Within r2SCAN meta-GGA, In3Ga3P2As4 [P3m1, #156] is found to have an E_f of -0.39 eV per atom.